Computed values

According to DFT-r2SCAN, WCaB4 (Pbam, no. 55) has an electronic density of states at the Fermi level N(EF) of 0.081 per eV per atom.